Computed values

We ran PBEsol on CuIn [R-3m] and found that its average DOS within approximately ±0.2 eV of the Fermi level is 0.368 states/eV per atom and its ⟨vF⟩ is 11.83 10⁵ m/s.

When MgSnH3 [Cmcm] (at 8 GPa) is calculated with RPBE, the average DOS within approximately ±0.2 eV of the Fermi level is 0.155 states/eV per atom.

When SbNbP2Cl2 [P-6m2] (at 1 GPa) is calculated with PBE+D3(BJ), the average DOS within approximately ±0.2 eV of the Fermi level is 0.501 states/eV per atom.

We ran RPBE on NbTa5IrPt [Pmm2] and found that its average DOS within approximately ±0.2 eV of the Fermi level is 0.728 states/eV per atom.